First-principles data

intermetallic Sc$_6$Pt$_2$In (Immm) was studied in r²SCAN, where its ⟨V$_{Bader}$⟩(Sc) equals 15.1 Å3, its ⟨V$_{Bader}$⟩(Pt) equals 32.6 Å3 and its ⟨V$_{Bader}$⟩(In) equals 40.6 Å3.
Within HSE, ErFeO3 (Pnma) (remark: 4f moments left out) is found to have a size of the largest magnetic moment inside any iron atomic sphere of 3.98 μB. Experimentally, ErFeO3 (Pnma) has an ordered moment of 4.6 μB (orthorhombic perovskite, for Fe, neutron diffraction).
Within r²SCAN, intermetallic Pd$_3$InBi$_2$ (Cmcm) is found to have a ⟨V$_{Bader}$⟩(Pd) of 20.0 Å3, a ⟨V$_{Bader}$⟩(In) of 20.0 Å3 and a ⟨V$_{Bader}$⟩(Bi) of 25.1 Å3.
intermetallic Pt$_3$Cu$_2$Zn$_4$ (C2/m) was studied in r²SCAN, where its volume-specific absorption cross-section σ$_{abs}$/V of a small sphere in H₂O (400–700 nm) equals 23 μm²/μm³ and its volume-specific absorption cross-section σ$_{abs}$/V of a small sphere in H₂O (700–1350 nm) equals 3.5 μm²/μm³.
Within r²SCAN, intermetallic LaZn$_{12}$ (I4/mmm) is found to have a bulk modulus K of 89 GPa.
H6 I1 K1 N2 (C2/c) was studied in HSE, where its computed E$_{gap}$ equals 4.81 eV.
the titanium selenide TiSe (P$\bar{6}$m2) was studied in r²SCAN, where its 450 nm reflectance equals 44 %, its 550 nm reflectance equals 49 %, its 633 nm reflectance equals 47 % and its 650 nm reflectance equals 47 %.
intermetallic HfCo$_8$Zn$_3$ (P3m1) was studied in r2SCAN with spin–orbit coupling, where its orbital moment per Hf atom (M ∥ c) equals -0.024 μB and its orbital moment μ$_L$ of Hf for spins parallel to the a axis equals -0.021 μB.
RbLi2YCl6 (R-3) was studied in r2SCAN+rVV10, where its Li–Cl nearest-neighbor distance equals 2.53 Å, its Y–Cl nearest-neighbor distance equals 2.63 Å and its Rb–Cl nearest-neighbor distance equals 3.26 Å.
intermetallic NbFe$_4$Al (F$\bar{4}$3m) was studied in r²SCAN, where its heat of formation equals -0.14 eV/atom.
the calcium iron ruthenium boride Ca$_2$FeRuB$_2$ (P$\bar{4}$m2) was studied in r2SCAN+rVV10, where its bare Drude plasma energy equals 2.60 eV, its smallest eigenvalue of the unscreened plasma frequency tensor equals 0.94 eV, its lowest plasmon frequency equals 11.51 eV, its LSPR quality factor −ε′/ε″ (λ = 633 nm) equals 0.24, its solar energy absorption of an opaque layer equals 51 % and its fraction of daylight transmitted by a 10-nm-thick film equals 48 %.
the potassium radium bismuth oxide KRaBiO$_4$ (I4mm) was studied in r²SCAN, where its m*$_{DOS}$ (electrons) equals 0.65 m_e, its N$_C$ (300 K) equals 1.3e+19 cm^-3, its gap to the next-higher conduction band equals 4.06 eV, its m$_h$ equals 5.1 m_e, its hole DOS mass m$_{dh}$ equals 13 m_e and its valence-band effective DOS at 300 K equals 1.2e+21 cm^-3.
intermetallic La$_5$Ir$_3$Ga$_2$ (I2$_1$3) was studied in r²SCAN, where its ⟨V$_{Bader}$⟩(La) equals 23.5 Å3, its ⟨V$_{Bader}$⟩(Ir) equals 29.7 Å3 and its ⟨V$_{Bader}$⟩(Ga) equals 20.8 Å3.
the niobium chromium silicide NbCrSi$_4$ (C2/m) was studied in r²SCAN, where its avg. Bader charge (Nb) equals 0.85 e, its avg. Bader charge (Cr) equals 0.43 e and its avg. Bader charge (Si) equals -0.32 e.
Within r2SCAN+U, the lithium vanadium chloride Li$_5$VCl$_8$ (Cmmm) is found to have a CBM effective mass of 15.00 m_e.
the manganese tin vanadium fluoride MnSnVF$_6$ (P$\bar{3}$1c) was studied in r2SCAN+U, where its m(Mn) equals 4.27 μB and its m(V) equals -2.28 μB.
Within r2SCAN+U, YVF7 (P21/c) is found to have a m*$_{DOS}$ (electrons) of 22 m_e, a N$_C$ (300 K) of 2.5e+21 cm^-3, an energy distance to the next-lowest conduction band with the same spin orientation of 0.00 eV, an energy separation to the opposite-spin conduction band minimum of 0.76 eV, a m$_h$ of 8.7 m_e and a hole DOS mass m$_{dh}$ of 9.4 m_e.
intermetallic Ta$_4$Mo$_3$ (I4/mmm) was studied in r²SCAN, where its Ta 5d partial density of states at the Fermi level per eV per Ta atom equals 0.63 and its Mo 4d partial density of states at the Fermi level per eV per Mo atom equals 0.90.
the rubidium actinium neptunium telluride Rb$_2$AcNpTe$_4$ (P2/m) was studied in r2SCAN+rVV10, where its Np 5f orbital occupancy per atom equals 4.2, its VBM-referenced center of mass of the occupied Np 5f partial DOS equals -0.55 eV, its Te 5s orbital occupancy per atom equals 1.7, its VBM-referenced center of mass of the occupied Te 5s partial DOS equals -10.20 eV, its Te 5p orbital occupancy per atom equals 4.7 and its VBM-referenced center of mass of the occupied Te 5p partial DOS equals -1.87 eV.
the sodium strontium antimonide Na$_4$SrSb$_2$ (R$\bar{3}$m) was studied in r2SCAN+rVV10, where its V$_{zz}$(Sr) equals 0.97 ×10²¹ V/m², its η$_Q$(Sr) equals 0.00, its magnitude of C$_Q$(Sr) equals 7.16 MHz, its highest nuclear quadrupole resonance frequency of strontium equals 1.19 MHz, its V$_{zz}$(Sb) equals 2.05 ×10²¹ V/m² and its η$_Q$(Sb) equals 0.00.
Within r²SCAN, the scandium rhodium copper silicide Sc$_2$Rh$_5$CuSi$_2$ (P4/mbm) is found to have a bare Drude plasma energy of 3.10 eV, a smallest eigenvalue of the unscreened plasma frequency tensor of 2.40 eV, a lowest plasmon frequency of 19.07 eV, a LSPR quality factor −ε′/ε″ (λ = 633 nm) of 0.15, a solar energy absorption of an opaque layer of 43 % and a fraction of daylight transmitted by a 10-nm-thick film of 23 %.
Within r2SCAN+rVV10, the cesium samarium holmium sulfide Cs$_3$SmHo$_2$S$_6$ (C2/m) (remark: 4f levels left out) is found to have a computed minimum direct energy gap of 2.71 eV.
Within r2SCAN+U, Cl1 K1 O2 V1 (P2$_1$/m) is found to have a V–O nearest-neighbor distance of 1.64 Å, a V–Cl nearest-neighbor distance of 2.36 Å and a K–O nearest-neighbor distance of 2.67 Å.
Within r²SCAN, intermetallic NbPd$_6$Cu$_5$ (Cmmm) is found to have a ⟨V$_{Bader}$⟩(Nb) of 12.3 Å3, a ⟨V$_{Bader}$⟩(Pd) of 15.9 Å3 and a ⟨V$_{Bader}$⟩(Cu) of 11.4 Å3.